At the DFT (PBEsol) level, Mg$_{5}$Si$_{3}$ (space group P6$_{3}$/m) shows a shear modulus of 38 GPa and a Young's modulus of 96 GPa.